First-principles data

At the DFT-r2SCAN level, NaCd2InO4 (I-42m) shows an ab-plane effective electron mass of 0.23 m₀ and an electron effective mass along c of 0.21 m₀. According to r2SCAN+rVV10, C14H13NO5 (P-1) has an electron effective mass along an axis tilted 12 degrees from [1−10] of 6.5 m₀, an electron effective mass along an axis tilted 22 degrees from [11−1] of 31 m₀ and an electron effective mass along an axis tilted 18 degrees from [111] of 37 m₀. According to DFT-r2SCAN, Cu2CdSnSe2S2 (Fmm2) has an electron effective mass along c of 0.079 m₀, an electron effective mass along a of 0.097 m₀ and a b-axis electron effective mass of 0.11 m₀. According to r2SCAN+rVV10, CdInAlTeSe3 (P1) has an electron effective mass along an axis tilted 13 degrees from [11−1] of 0.16 m₀, an electron effective mass along an axis tilted 14 degrees from [1−10] of 0.20 m₀ and an electron effective mass along an axis tilted 15 degrees from [111] of 0.22 m₀.